{"compound": "Mo(110), with half a layer of O in threefold hollows (2×1)", "system": "Si atom (in H6NSi3; bonded to 2 H and N, and to O of the surface; one of 2 alike) of reacted trisilylamine (split into H6NSi3 (on Mo and O) and 3 × H (on Mo)), coverage 0.89 per nm²", "method": "RPBE ΔSCF on r2SCAN+rVV10 geometries", "remark": "not checked against measurements; other products may be lower", "ΔBE(Si 2p3/2) vs. Si bonded to 3 H and N in SiH3(NSi2H6)(g) (adsorbate-free surface work function added) [eV]": -0.58}
{"compound": "dimer-reconstructed Si(100)-(2×1) surface with each dimer atom capped by one Br", "system": "etch step (*Si)2(*SiBr)SiBr + H(g) → Si-H-Si, with the radical bridging the two atoms whose bond has parted (H• breaking the Si-Si back bond), 1.18 nm² cell", "method": "rev-vdW-DF2//r2SCAN+rVV10", "remark": "r2SCAN+rVV10 missed its lab check on barriers; semilocal DFT tends to lower or remove radicals' barriers; the saddle covers only a later part of the step; the saddle covers only part of the step", "transition-state energy relative to the final state, ETS − EFS [eV]": 0.28}
{"compound": "splitting of surface-bound MoNF4 into surface-bound MoNF3 and one fluorine adatom on the (001) face of beta-Mo2N terminated by molybdenum and nitrogen", "method": "optB88-vdW//rev-vdW-DF2", "remark": "this method puts whole depositions too far uphill", "ΔE_rxn (species adsorbed separately) [eV]": -0.58}
{"compound": "the third transition state in the aqueous cleavage of the B-N bond of B(NH2)(OH)-NHB(NH2)2 (a cluster model of boron nitride) by F⁻", "system": "3 further explicit waters, etchant at 1 mol/L, associative path; at this point: B-N breaks", "method": "B3LYP-D4/C-PCM", "B–N distance to the leaving group [Å]": 2.142, "imaginary frequency magnitude [cm⁻¹]": 268}